{"compound": "Mg2SbAsTe4Br2", "space_group": "Cm", "method": "HSE", "MgSbTe₂Br–MgAsTe₂Br mixing energy (C2/m endmembers as reference) [meV/atom]": 1.819}